DFT results

| formula | space group | functional | net spin moment [μ_B/atom] |
|---|---|---|---|
| tetragonal thorium nitride chloride | P4/nmm, tetragonal | r2SCAN meta-GGA | 0.0 |